Simulation summary

AM05+U gives cesium strontium zinc bromide (Cs$_{2}$SrZnBr$_{6}$) (Fm$\bar{3}$m, #225) an average electron effective mass of 0.31 m_e.
r2SCAN+rVV10 predicts that PbZnSeTe (R3m) has a hole effective mass m$_{h}$* harmonically averaged over directions of 0.356 m_e.
TASK predicts that lutetium tantalum bismuth oxide (Lu$_{2}$TaBiO$_{8}$) (C2, #5) has a hole effective mass m$_{h}$* harmonically averaged over directions of 2.057 m_e.
PBEsol predicts that calcium magnesium nitride (CaMg$_{5}$N$_{4}$) (C2, #5) (remark: doubtful) has a mean electronic dielectric constant ε$_{∞}$ of 6.566 and an orientationally averaged refractive index in the long-wavelength limit of 2.562.
HSE06 gives SrPtP (P-6m2) (remark: doubtful: it includes the strain energy of another functional's geometry) a formation energy from the elements of -1.19 eV/atom.
r2SCAN predicts that ScAgSe2 (C2/m) has a hole effective mass m$_{h}$* harmonically averaged over directions of 0.336 m_e and a Γ-point frequency of the computational cell's topmost phonon branch of 263.8 1/cm.
optB88-vdW predicts that Y4Cu3Ir (Im-3m) (remark: doubtful: it includes the strain energy of another functional's geometry) has a formation energy referenced to the Pm$\bar{3}$m phases of YIr and YCu of -30.31 meV per atom.
HISS gives intermetallic LaZn$_{3}$ (P6$_{3}$/mmc, #194) (cell parameters taken from LaAl$_{3}$) an electronic DOS in a window of about ±0.2 eV centered on the Fermi energy of 0.667 states/eV per atom.
PET-OMAD-S (machine-learned potential) predicts that Ga3PAsSb (Imm2) has a Voigt–Reuss–Hill shear modulus of 35.04 GPa, a Hill Young's modulus E$_{H}$ of 88.68 GPa, a ν$_{H}$ of 0.266, a Vickers hardness (empirical model) of 5.290 GPa, a longitudinal acoustic velocity (polycrystalline average) of 4.626 km s⁻¹ and a S-wave velocity of the polycrystalline material of 2.613 km s⁻¹.
SevenNet-0 (machine-learned potential) predicts that intermetallic CoPt$_{3}$ (Pm$\bar{3}$m, #221) (remark: without LO-TO splitting) has a top zone-centre optical mode of 111 1/cm.
PBEsol gives intermetallic TiPdIn (Cmcm, #63) a formation energy from the elements of -0.45 eV/atom.
SevenNet-l3i5 (machine-learned potential) gives GaIn$_{3}$Sb$_{2}$As$_{2}$ (Cm, #8) a mean atomic volume of 31.4 Å³/atom.
HSE06 gives cobalt nickel zinc silicide (CoNiZnSi) (F$\bar{4}$3m, #216) (remark: doubtful) a softest optical mode frequency at q = 0 (negative if unstable) of 206.8 1/cm.
SCAN predicts that Ti$_{2}$CS (R3m, #160) (cell parameters taken from Hf$_{2}$CS) (remark: doubtful: the average over energy may be far from the value at the Fermi level itself, and can even change the other way) has an electronic DOS in a window of about ±0.2 eV centered on the Fermi energy of 0.252 states/eV per atom.
HSEsol gives intermetallic TaNi$_{5}$ (F$\bar{4}$3m, #216) (uniaxial [111] strain of -2.4%) a calculated band-gap energy of 0.00 eV.
r2SCAN predicts that Ta5Au (C2/m) (remark: without LO-TO splitting) has a top zone-centre optical mode of 182 1/cm.
r2SCAN predicts that Ga3N2As (P3m1) has an electronic DOS in a window of about ±0.4 eV centered on the Fermi energy of 0.080 states/eV per atom.
PBEsol predicts that Sc2InAlN4 (Pm) (-2% uniaxial strain along [010]) has a softest optical mode frequency at q = 0 (negative if unstable) of 109.0 1/cm, a mean electronic dielectric constant ε$_{∞}$ of 6.432 and an orientationally averaged refractive index in the long-wavelength limit of 2.536.
r2SCAN gives intermetallic PtPd$_{3}$ (R$\bar{3}$m, #166) (remark: without LO-TO splitting) a top zone-centre optical mode of 218 1/cm.
r2SCAN gives LiCaZnF6 (P312) (on the lattice of LiSrZnF6) a ⟨d$_{NN}$⟩ of 2.015 angstrom and an average distance from the Ca site to its 6 nearest neighbors of 2.352 angstrom.
PET-OMAD-S (machine-learned potential) gives Ag2Cd2I3Cl3 (Cm) a bulk modulus B of 23 GPa.
LDA predicts that cubic gallium(III) arsenide has a calculated band-gap energy of 0.45 eV. In experiments on GaAs (F-43m), the band gap is 1.43 eV (sphalerite, at Γ).
r2SCAN gives KMg4Sb3 (R-3m) a hole effective mass m$_{h}$* harmonically averaged over directions of 0.317 m_e.
r2SCAN gives TiMo2RuN2 (Imm2) an electron-phonon resistivity at 300 K of 78.6 μΩ cm.